First-principles data

| Formula | Space group | Functional | Volume [Å³ per atom] |
|---|---|---|---|
| BaTl | Pm-3m | DFT-r2SCAN | 39.5 |
| CaAl3Ge | I4mm | DFT-r2SCAN | 20.5 |
| Ca2CoMnO6 | R-3 | r²SCANh | 10.1 |
| ZrTiO4 | Pc | DFT-r2SCAN | 11.0 |